| compound | symmetry | case | method | transverse speed of sound in a polycrystal [km/s] | elastic Debye temperature [K] |
|---|---|---|---|---|---|
| Ag₂BiGaSe₄ | P1̄ | ordered variant in P1̄ | PET-MAD-S 1.6 (machine-learned potential) | 1.331 | 149.2 |
| Cu₂SiS₂Te | Imm2 | - | r²SCAN | 2.726 | 333.2 |